First-principles data

crystal; system; functional; ECN of N; average bond length of N [Å]
sphalerite-type GaN with Zn and W occupying 6.25% and 2.08% of the cation sublattice, respectively; relaxed lattice parameters and positions (zero stress), one Ga44Zn3WN48 SQS, no configurational averaging; r2SCAN+rVV10; 4.0; 1.946
zinc blende AlN with Li on 12.5% of the cation sites and Ta on 12.5% of the cation sites; stress-free, one quasi-random Al36Li6Ta6N48 cell; r2SCAN+rVV10; 3.8; 1.911